PbSnO2, 2D sheet, in-plane uniaxial ε = +1%, ⊥ shortest lattice translation by optB88-vdW => ionization potential (IP) 4.85 eV
Sb2Se3, 2D sheet by TPSS => ionization potential (IP) 5.51 eV